Simulation summary

DD-RSH-CAM run on ferroelectric LiO3Ta (R3c, #161), Er substituting for Ta finished: nearest-neighbor Er-O distance (charge state +4) = 2.05 Å, displacement of Er from the lattice site in charge state +4 = 0.18 Å, nearest-neighbor Er-O distance (charge state +3) = 2.08 Å, displacement of Er from the lattice site in charge state +3 = 0.16 Å, nearest-neighbor Er-O distance (charge state +2) = 2.09 Å, displacement of Er from the lattice site in charge state +2 = 0.12 Å
DD-RSH-CAM run on m-O2Zr, Er substituting for Zr finished: nearest-neighbor Er-O distance (charge state +2) = 2.18 Å, displacement of Er from the lattice site in charge state +2 = 0.17 Å, nearest-neighbor Er-O distance (charge state +1) = 2.18 Å, displacement of Er from the lattice site in charge state +1 = 0.21 Å